Simulation summary

TaWNbRu (F-43m, No. 216)
functional: PET-OMAD-S (machine-learned potential)
Voigt–Reuss–Hill shear modulus: 100.1 GPa
aggregate Young's modulus Y (VRH): 264.0 GPa
single-crystal elastic constant C11: 382.3 GPa
single-crystal elastic constant C12: 171.5 GPa
single-crystal elastic constant C44: 96.77 GPa
ν_VRH: 0.318

InAl4BAs6 (P3m1)
functional: SevenNet-0 (machine-learned potential)
Voigt–Reuss–Hill shear modulus: 29.01 GPa
aggregate Young's modulus Y (VRH): 75.83 GPa
single-crystal elastic constant C11: 108.3 GPa
single-crystal elastic constant C12: 47.00 GPa
single-crystal elastic constant C13: 39.78 GPa
single-crystal elastic constant C33: 119.5 GPa

CaMg2SeS2 (Immm, No. 71)
functional: PET-MAD-S 1.6 (machine-learned potential)
Voigt–Reuss–Hill shear modulus: 44.60 GPa
aggregate Young's modulus Y (VRH): 109.0 GPa
highest phonon frequency at q = 0 for the cell used in the calculation: 293.4 1/cm
alloy formation enthalpy from the Immm parent compounds CaMg2S3 and CaMg2Se3: 8.661 meV/atom
ν_VRH: 0.222
polycrystalline longitudinal sound velocity: 6.327 km/s

strontium disulfide (SrS2) (Immm, No. 71)
functional: PBEsol
Voigt–Reuss–Hill shear modulus: 12.77 GPa
aggregate Young's modulus Y (VRH): 34.93 GPa
ν_VRH: 0.368
polycrystalline longitudinal sound velocity: 4.322 km/s
polycrystalline transverse sound velocity: 1.974 km/s

BaSrCd2Zn2 (P-3m1, No. 164)
functional: PBEsol
Voigt–Reuss–Hill shear modulus: 10.61 GPa
aggregate Young's modulus Y (VRH): 28.76 GPa
single-crystal elastic constant C11: 62.73 GPa
single-crystal elastic constant C12: 30.62 GPa
single-crystal elastic constant C13: 26.90 GPa
single-crystal elastic constant C33: 30.95 GPa

Sn2Ge3SeTe4 (R3m, No. 160)
functional: rVV10
Voigt–Reuss–Hill shear modulus: 19.24 GPa
aggregate Young's modulus Y (VRH): 48.45 GPa
single-crystal elastic constant C11: 77.36 GPa
single-crystal elastic constant C12: 19.66 GPa
single-crystal elastic constant C13: 21.90 GPa

TeAsCl (P3m1, No. 156)
functional: PET-MAD-S 1.6+D3(BJ) (machine-learned potential)
Voigt–Reuss–Hill shear modulus: 17.76 GPa
aggregate Young's modulus Y (VRH): 43.94 GPa
single-crystal elastic constant C11: 69.70 GPa
single-crystal elastic constant C12: 17.47 GPa
single-crystal elastic constant C13: 14.79 GPa
single-crystal elastic constant C33: 33.21 GPa

Hf2ZrNbN4 (P3m1)
functional: MACE-MPA-0 (machine-learned potential)
Voigt–Reuss–Hill shear modulus: 160.7 GPa
aggregate Young's modulus Y (VRH): 406.4 GPa
single-crystal elastic constant C11: 515.5 GPa
single-crystal elastic constant C12: 167.5 GPa
single-crystal elastic constant C13: 174.2 GPa
single-crystal elastic constant C33: 529.5 GPa

In2Ga3As4Sb (I-4m2, No. 119)
functional: PBEsol
Voigt–Reuss–Hill shear modulus: 30.06 GPa
aggregate Young's modulus Y (VRH): 77.04 GPa
single-crystal elastic constant C11: 103.2 GPa
single-crystal elastic constant C12: 28.33 GPa
single-crystal elastic constant C13: 44.49 GPa
single-crystal elastic constant C33: 87.64 GPa

Co2RhNi3Cd6 (Immm, No. 71)
functional: SevenNet-l3i5 (machine-learned potential)
Voigt–Reuss–Hill shear modulus: 23.46 GPa
aggregate Young's modulus Y (VRH): 66.33 GPa
ν_VRH: 0.414
polycrystalline longitudinal sound velocity: 4.117 km/s
polycrystalline transverse sound velocity: 1.577 km/s
θD from the mean sound velocity: 212.6 K

SrMgSi (Pnma, No. 62)
functional: PET-OMAD-S (machine-learned potential)
Voigt–Reuss–Hill shear modulus: 33.11 GPa
aggregate Young's modulus Y (VRH): 79.07 GPa
ν_VRH: 0.194
polycrystalline longitudinal sound velocity: 5.267 km/s
polycrystalline transverse sound velocity: 3.246 km/s
θD from the mean sound velocity: 366.3 K

Ti6Ga2As (P-62m, No. 189)
functional: PET-OMAD-S (machine-learned potential)
Voigt–Reuss–Hill shear modulus: 46.58 GPa
aggregate Young's modulus Y (VRH): 123.8 GPa
single-crystal elastic constant C11: 194.8 GPa
single-crystal elastic constant C12: 80.68 GPa
single-crystal elastic constant C13: 108.4 GPa
single-crystal elastic constant C33: 124.6 GPa

ordered CaAs0.5P3.5 (P1, No. 1)
functional: PET-OMAD-S (machine-learned potential)
Voigt–Reuss–Hill shear modulus: 21.75 GPa
aggregate Young's modulus Y (VRH): 56.71 GPa
ν_VRH: 0.303
polycrystalline longitudinal sound velocity: 5.348 km/s
polycrystalline transverse sound velocity: 2.842 km/s
θD from the mean sound velocity: 332.8 K

YAgSe2 (C2/m, No. 12)
functional: MACE-MPA-0 (machine-learned potential)
Voigt–Reuss–Hill shear modulus: 16.41 GPa
aggregate Young's modulus Y (VRH): 42.84 GPa
highest phonon frequency at q = 0 for the cell used in the calculation: 190.1 1/cm
ν_VRH: 0.305
polycrystalline longitudinal sound velocity: 3.275 km/s
polycrystalline transverse sound velocity: 1.734 km/s

Rb2Pt (Fm-3m, No. 225)
functional: PBEsol
Voigt–Reuss–Hill shear modulus: 6.87 GPa
aggregate Young's modulus Y (VRH): 17.96 GPa
single-crystal elastic constant C11: 28.07 GPa
single-crystal elastic constant C12: 9.17 GPa
single-crystal elastic constant C44: 5.54 GPa

CoNi8 (I4/mmm, No. 139)
functional: EAM (force field)
Voigt–Reuss–Hill shear modulus: 83.23 GPa
aggregate Young's modulus Y (VRH): 216.3 GPa
single-crystal elastic constant C11: 317.3 GPa
single-crystal elastic constant C12: 73.58 GPa
single-crystal elastic constant C13: 148.4 GPa
single-crystal elastic constant C33: 241.8 GPa

LiBaScP2 (I-4m2, No. 119)
functional: MACE-MPA-0 (machine-learned potential)
Voigt–Reuss–Hill shear modulus: 24.34 GPa
aggregate Young's modulus Y (VRH): 62.75 GPa
single-crystal elastic constant C11: 97.47 GPa
single-crystal elastic constant C12: 24.12 GPa
single-crystal elastic constant C13: 31.93 GPa
single-crystal elastic constant C33: 76.14 GPa

Sr2GaPO6 (Fm-3m, No. 225)
functional: PBEsol
Voigt–Reuss–Hill shear modulus: 122.0 GPa
aggregate Young's modulus Y (VRH): 301.1 GPa
ν_VRH: 0.234
polycrystalline longitudinal sound velocity: 7.673 km/s
polycrystalline transverse sound velocity: 4.519 km/s

NaZr2PTe2 (R-3m, No. 166)
functional: MACE-MPA-0 (machine-learned potential)
Voigt–Reuss–Hill shear modulus: 29.53 GPa
aggregate Young's modulus Y (VRH): 74.99 GPa
single-crystal elastic constant C11: 102.0 GPa
single-crystal elastic constant C12: 35.36 GPa
single-crystal elastic constant C13: 33.30 GPa
single-crystal elastic constant C33: 83.15 GPa

Y2ScGaN (P4/mmm)
functional: PET-MAD-S 1.6 (machine-learned potential)
Voigt–Reuss–Hill shear modulus: 59.65 GPa
aggregate Young's modulus Y (VRH): 144.7 GPa
single-crystal elastic constant C11: 160.0 GPa
single-crystal elastic constant C12: 34.22 GPa
single-crystal elastic constant C13: 49.85 GPa
single-crystal elastic constant C33: 171.4 GPa

Ta2HfVN4 (P4mm, No. 99)
functional: MACE-MPA-0 (machine-learned potential)
Voigt–Reuss–Hill shear modulus: 106.0 GPa
aggregate Young's modulus Y (VRH): 285.6 GPa
single-crystal elastic constant C11: 474.0 GPa
single-crystal elastic constant C12: 290.9 GPa
single-crystal elastic constant C13: 208.6 GPa
single-crystal elastic constant C33: 445.6 GPa

NiSnSb (R-3m, No. 166)
functional: PET-OMat-S (machine-learned potential)
Voigt–Reuss–Hill shear modulus: 16.81 GPa
aggregate Young's modulus Y (VRH): 47.00 GPa
single-crystal elastic constant C11: 97.65 GPa
single-crystal elastic constant C12: 60.93 GPa
single-crystal elastic constant C13: 70.85 GPa
single-crystal elastic constant C33: 89.33 GPa

Nb3WMo6 (Amm2, No. 38)
functional: PET-OMat-S (machine-learned potential)
Voigt–Reuss–Hill shear modulus: 92.36 GPa
aggregate Young's modulus Y (VRH): 244.7 GPa
highest phonon frequency at q = 0 for the cell used in the calculation: 254.9 1/cm
alloy formation enthalpy from the I4/mmm parent compounds W2Mo3 and Nb2Mo3: -12.41 meV/atom
ν_VRH: 0.325
polycrystalline longitudinal sound velocity: 5.836 km/s

Hg6S3Se2Te (P-4m2, No. 115)
functional: Stillinger-Weber (force field)
Voigt–Reuss–Hill shear modulus: 19.18 GPa
aggregate Young's modulus Y (VRH): 51.67 GPa
single-crystal elastic constant C11: 80.68 GPa
single-crystal elastic constant C12: 38.87 GPa
single-crystal elastic constant C13: 47.78 GPa
single-crystal elastic constant C33: 77.16 GPa

Cu2AgAlS4 (I-42m)
functional: PET-OMAD-S (machine-learned potential)
Voigt–Reuss–Hill shear modulus: 15.52 GPa
aggregate Young's modulus Y (VRH): 43.82 GPa
single-crystal elastic constant C11: 95.52 GPa
single-crystal elastic constant C12: 80.43 GPa
single-crystal elastic constant C13: 75.63 GPa
single-crystal elastic constant C33: 89.47 GPa

Ba2SrIn3Sn3H3 (R3, No. 146)
functional: PBE0+SOC
Voigt–Reuss–Hill shear modulus: 27.73 GPa
aggregate Young's modulus Y (VRH): 66.85 GPa
highest phonon frequency at q = 0 for the cell used in the calculation: 1110 1/cm
alloy formation enthalpy from the P3m1 parent compounds BaInSnH and SrInSnH: 0.094 meV/atom
ν_VRH: 0.205
polycrystalline longitudinal sound velocity: 3.631 km/s

Hf2GaP (Cmcm, No. 63)
functional: PET-OMat-S (machine-learned potential)
Voigt–Reuss–Hill shear modulus: 66.34 GPa
aggregate Young's modulus Y (VRH): 170.1 GPa
ν_VRH: 0.282
polycrystalline longitudinal sound velocity: 4.596 km/s
polycrystalline transverse sound velocity: 2.534 km/s
θD from the mean sound velocity: 318.5 K

PtCo2Cu3 (P-6m2, No. 187)
functional: MACE-MPA-0 (machine-learned potential)
Voigt–Reuss–Hill shear modulus: 57.61 GPa
aggregate Young's modulus Y (VRH): 154.6 GPa
single-crystal elastic constant C11: 281.4 GPa
single-crystal elastic constant C12: 163.6 GPa
single-crystal elastic constant C13: 84.18 GPa
single-crystal elastic constant C33: 258.5 GPa

Sc4GeO8 (C2/m, No. 12)
functional: PBEsol
Voigt–Reuss–Hill shear modulus: 55.79 GPa
aggregate Young's modulus Y (VRH): 146.7 GPa
ν_VRH: 0.315
polycrystalline longitudinal sound velocity: 7.087 km/s
polycrystalline transverse sound velocity: 3.687 km/s

MgSiF6 (R-3)
functional: PBEsol
Voigt–Reuss–Hill shear modulus: 38.61 GPa
aggregate Young's modulus Y (VRH): 77.98 GPa
single-crystal elastic constant C11: 69.31 GPa
single-crystal elastic constant C12: -24.04 GPa
single-crystal elastic constant C13: 20.34 GPa

Sr2PdCu (R3m, No. 160)
functional: MACE-MPA-0 (machine-learned potential)
Voigt–Reuss–Hill shear modulus: 10.01 GPa
aggregate Young's modulus Y (VRH): 25.79 GPa
single-crystal elastic constant C11: 48.07 GPa
single-crystal elastic constant C12: 23.90 GPa
single-crystal elastic constant C13: 6.87 GPa
single-crystal elastic constant C33: 26.66 GPa

GaAl4N2As3 (I-4m2, No. 119)
functional: PET-OMat-S (machine-learned potential)
Voigt–Reuss–Hill shear modulus: 52.40 GPa
aggregate Young's modulus Y (VRH): 132.7 GPa
single-crystal elastic constant C11: 171.4 GPa
single-crystal elastic constant C12: 46.30 GPa
single-crystal elastic constant C13: 75.06 GPa
single-crystal elastic constant C33: 117.5 GPa